formula & space group & functional & result \\
\hline
Cu3AgI4 & P-43m & r2SCAN & lattice constant a 6.154 Å; density 5.742 g/cm³; mean distance to the nearest neighbour 2.645 Å \\
Co$_{2}$Ag$_{3}$Cu$_{11}$ & P3m1, #156 & vdW-DF & magnetic moment 0.19 μB per atom \\